We ran DFT-HSE06 on the (10-11) surface of Ba2Sb2Sr (#164) (12.3 Å film) and found that its CBM depth below vacuum is 1.64 eV.